Within PBEsol, Ba₂CdS₄Sr [Cmmm, no. 65] (remark: without LO-TO splitting) is found to have an ω_max(Γ) of 263 1/cm.
SrYCuSe3 [Cmcm] was studied in HSE06 (remark: without LO-TO splitting), where its ω_max(Γ) equals 208 1/cm.
YAP (AlO₃Y) (-2.4% biaxial strain parallel to (001), zero out-of-plane strain) was studied in r²SCAN (remark: without LO-TO splitting), where its ω_max(Γ) equals 799 1/cm.
Within r²SCAN, CsKAuSb [P21/m] (at 2 GPa) (remark: without LO-TO splitting) is found to have an ω_max(Γ) of 188 1/cm.
Within r2SCAN+D3(BJ), STe₅Zn₆ [Cm, no. 8] ((001) in-plane biaxial strain of +1%) (remark: without LO-TO splitting) is found to have an ω_max(Γ) of 273 1/cm.
Within r²SCAN, GaIn3P3Sb [Cm] (remark: without LO-TO splitting) is found to have an ω_max(Γ) of 311 1/cm.
MoTa₂W₄ [R3̄m, no. 166] was studied in PBEsol (remark: without LO-TO splitting), where its ω_max(Γ) equals 238 1/cm.
Within r2SCAN+D3(BJ), ZrTiTe4 [C2/m] (remark: without LO-TO splitting) is found to have an ω_max(Γ) of 247 1/cm.
Within r²SCAN, Mg₃O₅Sr₂ [Immm, no. 71] (+0.8% axial strain in the [001] direction) (remark: without LO-TO splitting) is found to have an ω_max(Γ) of 586 1/cm.
Ba4P2ClBr [P2/m] was studied in PET-OMAD-S+D3(BJ) (machine-learned potential) (remark: without LO-TO splitting), where its ω_max(Γ) equals 229 1/cm.
Within PBEsol, As₂B₃Sb [P4̄m2, no. 115] (using the B₃P₂Sb cell parameters) (remark: without LO-TO splitting) is found to have an ω_max(Γ) of 779 1/cm.
BaMn₂Sn₂ [I4/mmm, no. 139] (+2.25% shear, axes [100] and [001]) was studied in HSE06 (remark: without LO-TO splitting), where its ω_max(Γ) equals 187 1/cm.
Within PET-OMat-S (machine-learned potential), Ba₂SnTe₃ [P3̄m1, no. 164] (remark: without LO-TO splitting) is found to have an ω_max(Γ) of 119 1/cm.
Within r²SCAN, CsRbAu2Cl2F4 [Cm] (remark: without LO-TO splitting) is found to have an ω_max(Γ) of 585 1/cm.
Cl₆InKRb₂ [R3̄, no. 148] was studied in PBEsol (remark: without LO-TO splitting), where its ω_max(Γ) equals 271 1/cm.
Within r²SCAN, CdHg₂MgSe₄ [I4̄2m, no. 121] (+1.6% axial strain in the [100] direction) (remark: without LO-TO splitting) is found to have an ω_max(Γ) of 274 1/cm.